The point defect Au_{Si} in α-Si3N4 (P31c, trigonal) (at the 6c position, 4 × N at ⟨d⟩ = 1.74 Å) was studied in r²SCAN (remark: this charge state isn't settled), where its d_min(Au–N), q = +1 equals 1.90 Å, its off-centre displacement of the Au atom at charge +1 equals 0.35 Å, its d_min(Au–N), q = -1 equals 1.98 Å and its off-centre displacement of the Au atom at charge -1 equals 0.41 Å.